Calculated properties

- LaAuO3 [Pbcm]: DFT-PBEsol theoretical density 8.61 g/cm³, signed distance to the hull of all other phases (positive above) -55 meV/atom
- Ni5Cu4 [I4/mmm, tetragonal]: DFT-r2SCAN theoretical density 9.30 g/cm³, signed distance to the hull of all other phases (positive above) 58 meV/atom, cohesion energy 4.26 eV per atom, electronic density of states at the Fermi level N(EF) 0.95 per eV per atom
- γ-Li3PS4: r2SCAN+rVV10 theoretical density 1.93 g/cm³, signed distance to the hull of all other phases (positive above) -16 meV/atom, cohesion energy 3.67 eV per atom
- Lu7InTa8O32 [C2]: r2SCANh theoretical density 9.38 g/cm³, signed distance to the hull of all other phases (positive above) 5 meV/atom
- In24RhAs7Se48 [P1, triclinic]: r2SCAN+rVV10 theoretical density 5.47 g/cm³, signed distance to the hull of all other phases (positive above) 45 meV/atom, cohesion energy 3.27 eV per atom
- Hf4BN2 [R-3m, rhombohedral]: DFT-r2SCAN theoretical density 13.02 g/cm³, signed distance to the hull of all other phases (positive above) 24 meV/atom, cohesion energy 7.25 eV per atom, electronic density of states at the Fermi level N(EF) 0.41 per eV per atom
- KLaTe4 [P4/nbm, tetragonal]: DFT-r2SCAN theoretical density 5.20 g/cm³, signed distance to the hull of all other phases (positive above) 3 meV/atom, cohesion energy 3.50 eV per atom
- Bi2Ru2O7 pyrochlore: DFT-r2SCAN theoretical density 8.81 g/cm³, signed distance to the hull of all other phases (positive above) 6 meV/atom, cohesion energy 4.57 eV per atom, electronic density of states at the Fermi level N(EF) 0.24 per eV per atom
- NbNiB3 [Cmcm, orthorhombic]: DFT-r2SCAN theoretical density 6.93 g/cm³, signed distance to the hull of all other phases (positive above) 41 meV/atom, cohesion energy 6.45 eV per atom, electronic density of states at the Fermi level N(EF) 0.55 per eV per atom
- Ta2NiSe5 [Cmcm]: r2SCAN+rVV10 theoretical density 7.65 g/cm³, signed distance to the hull of all other phases (positive above) -25 meV/atom, cohesion energy 5.22 eV per atom, electronic density of states at the Fermi level N(EF) 0.18 per eV per atom
- KCu3ZnAs2 [P2/m]: DFT-r2SCAN theoretical density 5.75 g/cm³, signed distance to the hull of all other phases (positive above) 44 meV/atom, cohesion energy 3.06 eV per atom, electronic density of states at the Fermi level N(EF) 0.15 per eV per atom
- La4Ag3Ga [Amm2, orthorhombic]: DFT-r2SCAN theoretical density 6.92 g/cm³, signed distance to the hull of all other phases (positive above) 29 meV/atom, cohesion energy 3.74 eV per atom, electronic density of states at the Fermi level N(EF) 0.71 per eV per atom
- BiNbO4 [Pnna]: DFT-r2SCAN theoretical density 7.23 g/cm³, signed distance to the hull of all other phases (positive above) -37 meV/atom, cohesion energy 5.63 eV per atom; vs expt.: BiNbO4 (phase not stated): density 7.297 g/cm³ (from XRD lattice parameters)
- YThIr2 [Fm-3m, cubic]: DFT-r2SCAN theoretical density 13.60 g/cm³, signed distance to the hull of all other phases (positive above) 150 meV/atom, cohesion energy 6.90 eV per atom, electronic density of states at the Fermi level N(EF) 0.45 per eV per atom
- Gd24YGa7O48 [Cm, monoclinic]: DFT-r2SCAN theoretical density 7.61 g/cm³, signed distance to the hull of all other phases (positive above) 19 meV/atom, cohesion energy 6.59 eV per atom
- Ba3V4O13 [C2/c, monoclinic]: r2SCAN+U theoretical density 4.05 g/cm³, signed distance to the hull of all other phases (positive above) 2 meV/atom